Formula  Case  Functional  Remark  I_IR per cell (E ⊥ surface) [km/mol]
α-cristobalite SiO2(101) with 4.9 single silanols per nm²  band of the bend of OH bonded to Si (mixed with the Si-O stretch of OH bonded to Si; motion of the slab's own bonds; the lower in wavenumber of 2 such; one mode per cell) at the reacting site before the step O-SiMe3* + Al2Me6 → O-Al2Me5* + SiMe4 (earlier: SiMe3(NMe2) binds at O-H and loses NMe2 as HNMe2), 1.6 nm² cell  PBEsol  not checked against measurements  4.8